actinium (#225)
functional: optB86b-vdW
mean atomic volume: 43 Å^3/atom

Sc$_5$YN$_6$ (#164)
functional: MACE-MPA-0 (machine-learned potential)
G$_{VRH}$: 152.2 GPa
VRH Young's modulus: 357.4 GPa
elastic stiffness c11: 386.3 GPa
elastic stiffness c12: 82.85 GPa
elastic stiffness c13: 74.63 GPa
elastic stiffness c33: 408.1 GPa

Cr$_3$LiO$_8$ (#58), uniaxially strained by +1% along [001]
functional: r²SCAN
remark: not the ground state
mean atomic volume: 12 Å^3/atom

InSc$_2$N$_3$ (#164)
functional: AM05
mean atomic volume: 12 Å^3/atom

K3NbO8 (I-42m), +3.6% biaxial strain in the (100) plane, other dimensions held
functional: PBE0@PBE
calculated energy band gap: 5.9 eV

InScSe$_2$Te, two-dimensional crystal
functional: GGA-PBE
remark: doubtful: differences from other cells or methods may come from unequal k-meshes, smearings or other settings; without LO-TO splitting
highest optical phonon frequency at Γ: 256 cm⁻¹

Nb$_3$Ti$_3$C$_4$Si$_2$ (#156)
functional: SevenNet-l3i5 (machine-learned potential)
lowest q = 0 optical phonon frequency ν$_{opt}$ (minus sign if imaginary): 61.95 cm⁻¹

ilmenite-type magnesium metastannate, at 2.5 GPa
functional: GGA-PBE
calculated energy band gap: 2.9 eV
experimental value: MgSnO3 (phase not stated): optical gap = 3.38 eV (film, direct allowed, spray-deposited from 1:1 Mg:Sn solution, annealed at 500 C, Tauc plot)